Q: What does HSE06 give for N on B's site in h-BN (space group P63/mmc) (at the measured lattice, charge +2, D3h symmetry, atom: the defect's N, with 3 N as neighbours)?
A: The Einstein frequency along the stiffest axis (all other atoms fixed) is 1137 cm-1.

Task: estimate the PBEsol on HSE06 geometries result for B on Mg's site next to B on Mg's site in MgO (space group Fm-3m) (charge -1, spin 1/2, about C2v symmetry, nucleus: O with 1 B at 1.50 Å and 5 Mg at 2.10 to 2.24 Å, 1.5 Å from the atom with the most spin, mean of 2 alike).
Answer: a$_{iso}$(¹⁷O) 0.47 MHz, anisotropic ¹⁷O hyperfine coupling constant b (A∥ = a + 2b) -6.00 MHz, ¹⁷O quadrupolar coupling constant C$_{Q}$ -3.61 MHz and net spin within the atom's Voronoi cell 0.035 electrons